Computed values

Q: What does GGA-PBEsol give for perovskite (SrTiO3)_8 containing 5 substitutional Ca at Sr positions (one quasi-random cell, stress-free) (remark: not checked against measurements; the perovskite cell's tilts and polarity may come from its cation order)?
A: The excess energy over a mechanical mixture of 0.375 perovskite SrTiO3 and 0.625 perovskite CaTiO3 is 59.6 meV per formula unit.